DFT results

At the rev-vdW-DF2 level, Co3Ni (Pm-3m) shows a theoretical Eg of 0.0 eV. At the MACE-MPA-0 (machine-learned potential) level, a neutral H interstitial in Ir3PtAl4 (P4/mmm) (32-atom cell, from the pure elements) shows a defect formation enthalpy ΔHf of 1.1 eV.